DFT results

Compound; Case; Method; Remark; out-of-plane internal field E_int in the film (positive if parallel to the polarization) [MV/cm]
shorted capacitor of polar (Pca21) Hf0.5Zr0.5O2 (001) on Ti-ended TiN(111) and under Ta(110); 8 cation planes thick, ordered alloy, rock-salt TiN and bcc Ta strained to fit the film, abrupt single-domain model, polarization counted from cubic fluorite, polarized away from the top interface; RPBE on r2SCAN+rVV10 geometries; "not checked against measurements; the film became distorted at an interface"; -3.4
TiN/o-Hf₀.₅Zr₀.₅O₂/TiN stack in short circuit ((001)-oriented Pca2_1 film, Ti-terminated (111) electrodes); 8 cation planes thick, ordered alloy, rock-salt TiN strained to fit the film, abrupt single-domain model, polarization counted from cubic fluorite, with Ta in place of the metal of the electrode's first plane at its top interface, polarized toward the top interface; LDA on r2SCAN+rVV10 geometries; not checked against measurements; 1.9
slab of hexagonal wurtzite AlN(0001) in contact on both sides with the (0001) surface of short-circuited ruthenium electrodes; 8 cation planes thick, hcp Ru strained to fit the film, abrupt single-domain model, with 1/3 N removed for each outermost cation at its top interface, polarized away from the top interface; TASK on r2SCAN+rVV10 geometries; not checked against measurements; 4.8
shorted MIM capacitor with a wurtzite AlN(0001) dielectric and Cr(001) electrodes; 8 cation planes thick, bcc Cr strained to fit the film, abrupt single-domain model; PBEsol on r2SCAN+rVV10 geometries; "not checked against measurements; sensitive to spin"; 0.1